## tetragonal Ba1 In2 Sn2 (I4/mmm)
DFT-r2SCAN results
N(E_F) including spin-orbit coupling: 0.40 per eV per atom

## hexagonal Bi1 Rh2 Sn1 (P6̄m2)
DFT-r2SCAN results
N(E_F) including spin-orbit coupling: 0.46 per eV per atom

## tetragonal Cr1 Pd12 Sn3 (P4/mmm)
DFT-r2SCAN results
N(E_F) including spin-orbit coupling: 0.55 per eV per atom

## In4SnGeSe8 (R3m)
r²SCAN+rVV10 results
N(E_F) including spin-orbit coupling: 0.26 per eV per atom

## orthorhombic Ir2 Rh1 (Immm)
DFT-r2SCAN results
N(E_F) including spin-orbit coupling: 0.93 per eV per atom
cohesion energy calculated with SO coupling: 6.05 eV per atom

## tetragonal Bi2 Rh1 Y1 (I4/mmm)
r²SCAN+rVV10 results
N(E_F) including spin-orbit coupling: 0.57 per eV per atom

## hexagonal Au1 Mg1 Zr1 (P6₃/mmc)
DFT-r2SCAN results
N(E_F) including spin-orbit coupling: 0.50 per eV per atom

## monoclinic Ir3 Ni1 O6 (P2/m)
r²SCAN+U results
N(E_F) including spin-orbit coupling: 0.38 per eV per atom

## Ta2Nb5 (I4/mmm)
DFT-r2SCAN results
N(E_F) including spin-orbit coupling: 1.33 per eV per atom
cohesion energy calculated with SO coupling: 6.69 eV per atom

## Ta2MnFe (P4/mmm)
DFT-r2SCAN results
N(E_F) including spin-orbit coupling: 0.58 per eV per atom
cohesion energy calculated with SO coupling: 5.81 eV per atom

## monoclinic As4 Cu2 Hf1 Pd2 Zr2 (Pm)
DFT-r2SCAN results
N(E_F) including spin-orbit coupling: 0.38 per eV per atom

## tetragonal Au4 Ba2 Pd1 Sn3 (P4̄m2)
DFT-r2SCAN results
N(E_F) including spin-orbit coupling: 0.48 per eV per atom